SnGePbSiO8 (space group Imm2) / HSE06 hybrid DFT / calculated minimum vertical band gap: 2.214 eV
LiAgNb2O6 (space group R3), +3.6% biaxial strain parallel to (0001) / HSE06@PBE / calculated minimum vertical band gap: 4.546 eV
rocksalt NaF / GW (G₀W₀@PBE) / calculated minimum vertical band gap: 10.84 eV [experiment: band gap 11.5 eV (approximate value)]
Ge2OF5 (space group C2/m) / DFT (PBEsol) / calculated minimum vertical band gap: 3.694 eV
Mo4S3Se5 (space group P3m1), +1.6% biaxial strain parallel to (0001) / PBE0@PBE / calculated minimum vertical band gap: 2.186 eV
SnZnSi2O6 (space group C2/c), +0.75% biaxial strain parallel to (100) / HSE06@PBE / calculated minimum vertical band gap: 4.307 eV
Ta3SbO10 (space group Pmm2) / PBE+U / calculated minimum vertical band gap: 1.696 eV
α-Al2S3 (space group P61), +1% biaxial strain in the (0001) plane / RPBE+D3 / calculated minimum vertical band gap: 3.365 eV [experiment: unstrained Al2S3 (α, P61): band gap 4.1 eV (300 K)]
PbO, 2D sheet, with the lattice vectors of SnO / HSE06@PBE / calculated minimum vertical band gap: 3.721 eV
cubic Li2S / GW (G₀W₀@PBE) / calculated minimum vertical band gap: 6.204 eV
antiperovskite Ca3SnO (space group Pm-3m) / HSEsol / calculated minimum vertical band gap: 0.350 eV
K2ClBr (space group C2/m), under +6.75% shear between [100] and [010] / optB88-vdW / calculated minimum vertical band gap: 4.594 eV
zincblende CdSe, with the lattice vectors of HgSe / r2SCAN meta-GGA / calculated minimum vertical band gap: 0.964 eV [experiment: unstrained CdSe (sphalerite, F-43m): band gap 1.7 eV (300 K, direct)]
Cd7SeSTe5 (space group Cm) / DFT (PBEsol) / calculated minimum vertical band gap: 0.361 eV
LuScO3 (space group R3m), uniaxial ε_[0001] = +3%, ε_⊥ = 0 / PW91 / calculated minimum vertical band gap: 3.310 eV
sphalerite (ZnS) / HSE06@PBE / calculated minimum vertical band gap: 3.413 eV [experiment: band gap 3.7 eV (sphalerite, 0 K)]